Computed values

crystal, space group, theory, bulk modulus B_0 [GPa]
TiMnFePt, F-43m, PET-OMat-S (machine-learned potential), 154